Calculated properties

Task: estimate the HSE06 result for the Al₂GaInO₆(001) surface (C2/c) (10.4 Å film).
Answer: ionization energy 7.94 eV

Task: estimate the HSE06 result for Zn₂CdMgO₄ (I-4m2).
Answer: electron effective mass 0.23 m_0

Task: estimate the HSEsol result for V substituting for Ga in Ti2GaC MAX phase (P63/mmc) (1 in 8).
Answer: density of states N(E) averaged over approximately E_F ± 0.4 eV 0.348 states/eV per atom, spin polarisation near the Fermi level 3.54 %, total magnetization of the cell 2.997 μ_B and maximum local spin moment 2.452 μ_B

Q: What does HSE06 give for Pt substituting for Ir (site 2 of 3) in MoIr2Co (Amm2) (1 in 16)?
A: The density of states N(E) averaged over approximately E_F ± 0.4 eV is 0.402 states/eV per atom, the spin polarisation near the Fermi level is 24.43 %, the total magnetization of the cell is 14.16 μ_B and the maximum local spin moment is 2.091 μ_B.

Q: What does r2SCAN+rVV10 give for Co(Pd) in PdBa₄P₂ (I-42d) (1 in 4) (remark: doubtful)?
A: The energy of substitution is 2.77 eV.

Task: estimate the r2SCAN result for the In₂PtSc(100) surface (I4/mmm) (4.5 Å film).
Answer: mean NN distance 2.791 Å, vertical distance between the film's topmost and bottommost nuclei 2.958 Å and smallest interatomic separation 2.601 Å

Task: estimate the vdW-DF result for Re(Cu) in stannite ZnCu₂SiTe₄ (I-42m) (1 in 10) (remark: doubtful: the moment doesn't fit the electron count, so bands are partly filled on this k-mesh).
Answer: total magnetization of the cell 1.5 μ_B and maximum local spin moment 0.837 μ_B

Q: What does HSE06 give for the Ru₃VSi₂(110) surface (P4/mmm) (6.2 Å film)?
A: The density of states N(E) averaged over approximately E_F ± 0.2 eV is 0.295 states/eV per atom, the spin polarisation near the Fermi level is -1.67 % and the maximum local spin moment is 1.577 μ_B.

Task: estimate the r2SCAN+D3(BJ)-ATM result for the (100) surface of Ag3CuIn (Pnma) (7.0 Å film) (remark: doubtful: it includes the strain energy of another functional's geometry).
Answer: E_surf 1.28 J/m^2

Q: What does PBEsol give for Mo substituting for Ta in MgTiTa (P4/nmm) (1 in 8)?
A: The energy of substitution is -0.33 eV.

Task: estimate the HSE06+D3(BJ) result for a sheet of In2TeSe (P-3m1) (2 layers).
Answer: calculated energy band gap 1.57 eV

Task: estimate the r2SCAN result for CuNiCoTi (Pmmm).
Answer: density of states N(E) averaged over approximately E_F ± 0.4 eV 0.383 states/eV per atom

Q: What does r2SCAN+SOC give for the RuSrSi₃(100) surface (I4mm) (4.2 Å film)?
A: The E_vac − E_F is 3.67 eV.

Q: What does HSE06 give for Cu₃RhMg₄ (P4/mmm)?
A: The density of states N(E) averaged over approximately E_F ± 0.4 eV is 0.336 states/eV per atom.

Task: estimate the r2SCAN result for Cu₂GeSeTe₂ (Imm2).
Answer: density of states N(E) averaged over approximately E_F ± 0.2 eV 0.222 states/eV per atom

Task: estimate the HSE06 result for Ge(Al) in Al₄Ga₃Sr (P4/mmm) (1 in 16) (remark: doubtful).
Answer: energy of substitution 0.44 eV